Calculated properties

At the ωB97M-V//ωB97X-D3(BJ) level, the gas-phase dissociative ionization e⁻ + SiCl2(SMe2) → SiCl(SMe2) + Cl⁺ + 2 e⁻ (remark: not checked against measurements) shows a thermochemical threshold Eth(0 K) of 17.37 eV.
According to B2GP-PLYP-D3(BJ)//ωB97X-D3(BJ), the gas-phase dissociative electron attachment e⁻ + IrCp(CO)(N2) → IrCp(N2)⁻ + CO (remark: not checked against measurements) has a thermochemical threshold Eth(0 K) of 1.55 eV.